crystal & symmetry & case & theory & remark & result \\
\hline
Ti2Pt2SSe7 & P3m1 & Sb substituting for Se (site 6 of 7), 1 in 21 & HSE12 & - & density of states within about 0.4 eV of the Fermi level 0.140 states/eV per atom \\
B11 TiAu & No. 129 & Zn$_{\mathrm{Au}}$ center, on 1 of 16 sublattice sites & DFT-PBEsol & - & density of states within about 0.4 eV of the Fermi level 0.587 states/eV per atom \\
ScHfCo2 & P4/mmm & neutral Hf vacancy, 32-atom cell & DFT-r2SCAN & - & density of states within about 0.4 eV of the Fermi level 0.478 states/eV per atom; spin polarisation near the Fermi level 11.06 %; net spin moment of the cell 6.643 μB; largest spin moment on one atom 1.144 μB \\
Sr4Sn3Ge & Pmm2 & - & DFT-r2SCAN & - & density of states within about 0.4 eV of the Fermi level 0.396 states/eV per atom \\
Pd$_{5}$CuIn$_{2}$ intermetallic & No. 55 & - & HSEsol & - & density of states within about 0.4 eV of the Fermi level 0.232 states/eV per atom \\
strontium zirconium ruthenium oxide Sr$_{3}$Zr$_{2}$RuO$_{9}$ & No. 123 & - & HSE12s & - & density of states within about 0.4 eV of the Fermi level 0.002 states/eV per atom; largest spin moment on one atom 1.292 μB \\
silver gallium telluride Ag$_{3}$GaTe$_{4}$ & No. 121 & - & HSE12 & - & density of states within about 0.4 eV of the Fermi level 0.508 states/eV per atom \\
titanium niobium nickel germanide Ti$_{4}$NbNi$_{3}$Ge$_{4}$ & No. 6 & - & MS0 & - & density of states within about 0.4 eV of the Fermi level 0.665 states/eV per atom \\
yttrium palladium sulfide Y$_{4}$PdS$_{2}$ & No. 63 & - & DFT-HSE06 & - & density of states within about 0.4 eV of the Fermi level 0.477 states/eV per atom \\
Ba$_{6}$NO$_{3}$F$_{2}$ & No. 12 & K$_{\mathrm{Ba}}$ center (site 2 of 2), on 1 of 18 sublattice sites & DFT-PBEsol & - & density of states within about 0.4 eV of the Fermi level 0.158 states/eV per atom \\
cubic CuCr$_{2}$O$_{4}$ & - & Ni$_{\mathrm{Cr}}$ center, Ni doping level: 25% & DFT-PBEsol & - & density of states within about 0.4 eV of the Fermi level 0.573 states/eV per atom; spin polarisation near the Fermi level 87.20 %; net spin moment of the cell 8 μB; largest spin moment on one atom 2.178 μB \\
Ag$_{9}$Cu$_{9}$Al$_{16}$In$_{2}$ intermetallic & No. 8 & middle dopant pair & DFT-PBEsol & - & density of states within about 0.4 eV of the Fermi level 0.307 states/eV per atom; interaction energy of the pair (negative for attraction) -0.142 eV \\
Zr$_{6}$NO & No. 163 & P$_{\mathrm{O}}$ center, on 1 of 4 sublattice sites & DFT-r2SCAN & - & density of states within about 0.4 eV of the Fermi level 0.628 states/eV per atom \\
magnesium platinum aluminum silicide Mg$_{2}$Pt$_{4}$AlSi$_{3}$ & No. 115 & Pt$_{\mathrm{Mg}}$[0] center, simulation box of 40 atoms & DFT-r2SCAN & - & density of states within about 0.4 eV of the Fermi level 0.362 states/eV per atom \\
Mg$_{8}$LaZn$_{4}$ intermetallic & No. 12 & Al$_{\mathrm{Mg}}$ center (12-fold site), on 1 of 16 sublattice sites & vdW-DF & - & density of states within about 0.4 eV of the Fermi level 0.356 states/eV per atom \\
iron cobalt germanide Fe$_{2}$Co$_{3}$Ge & No. 164 & Va$_{\mathrm{Ge}}$[0] center, simulation box of 36 atoms & DFT-r2SCAN & doubtful & density of states within about 0.4 eV of the Fermi level 0.329 states/eV per atom; spin polarisation near the Fermi level 1.84 %; net spin moment of the cell 62.41 μB \\
Hf$_{7}$TaC$_{6}$N$_{2}$ & No. 8 & Va$_{\mathrm{Hf}}$[0] center (site 7 of 7), simulation box of 48 atoms & WC & - & density of states within about 0.4 eV of the Fermi level 0.186 states/eV per atom \\
Mg$_{4}$CuGa intermetallic & No. 15 & Mg$_{\mathrm{i}}$[0] center, simulation box of 24 atoms & DFT-HSE06 & - & density of states within about 0.4 eV of the Fermi level 0.301 states/eV per atom \\
A15 Nb$_{3}$Ir & - & Zr$_{\mathrm{Ir}}$ center, on 1 of 8 sublattice sites & HSEsol & - & density of states within about 0.4 eV of the Fermi level 0.550 states/eV per atom \\
ZrAl2Si & I4/mmm & - & DFT-HSE06 & - & density of states within about 0.4 eV of the Fermi level 0.290 states/eV per atom \\
TiCu$_{2}$Ga intermetallic & No. 225 & - & mBEEF & - & density of states within about 0.4 eV of the Fermi level 0.390 states/eV per atom \\
Ba4AsSe2 & Cmcm & Al substituting for As, 25% Al & vdW-DF-cx & - & density of states within about 0.4 eV of the Fermi level 0.508 states/eV per atom \\
Ti$_{6}$NiAl$_{2}$ intermetallic & No. 189 & Va$_{\mathrm{Ti}}$[0] center (14-fold site), simulation box of 27 atoms & EV93 & - & density of states within about 0.4 eV of the Fermi level 1.165 states/eV per atom \\
scandium hafnium palladium germanide Sc$_{2}$HfPd$_{3}$Ge$_{3}$ & No. 38 & Ge$_{\mathrm{Sc}}$[0] center, simulation box of 36 atoms & HISS & - & density of states within about 0.4 eV of the Fermi level 0.344 states/eV per atom \\